Simulation summary

r²SCAN predicts that InAl2N3 (P3m1, No. 156) (-1.5% uniaxial strain along [0001]) has a mean transverse strain of 0.323 %.
HSE06 predicts that Zr4N (Cmmm) (remark: doubtful: it includes the strain energy of another functional's geometry) has a formation energy of -0.79 eV/atom.